DFT results

## CsIOF4 [Pnma]
r2SCAN meta-GGA results
highest polar longitudinal frequency: 900 cm-1

## Sm3AgSiS7 [P63]
r2SCAN meta-GGA results
highest polar longitudinal frequency: 569 cm-1

## silver bismuth tungstate (AgBiW2O8) [I-4]
r2SCAN meta-GGA results
highest polar longitudinal frequency: 874 cm-1

## Mg4VO5 [I4/m]
r2SCAN+U and HSE06 results
highest polar longitudinal frequency: 705 cm-1

## Pr2O2(CN2) [P-3m1]
r2SCAN meta-GGA results
highest polar longitudinal frequency: 2199 cm-1

## RbCu2I3 [Cmcm]
r2SCAN and r2SCAN+rVV10 results
highest polar longitudinal frequency: 182 cm-1

## InAlWO6 [P-31c]
r2SCAN meta-GGA results
highest polar longitudinal frequency: 800 cm-1

## Ag2In2SeS3 [C2]
r2SCAN and r2SCAN+rVV10 results
highest polar longitudinal frequency: 342 cm-1

## barium tetragermanate (BaGe4O9) [P321]
r2SCAN meta-GGA results
highest polar longitudinal frequency: 901 cm-1

## Na2Be2Si3O9 [Pnma]
r2SCAN meta-GGA results
highest polar longitudinal frequency: 1163 cm-1

## Ag3VSeS3 [R3m]
r2SCAN and r2SCAN+rVV10 results
highest polar longitudinal frequency: 407 cm-1

## Pr3Si2S8I [C2/c]
r2SCAN meta-GGA results
highest polar longitudinal frequency: 578 cm-1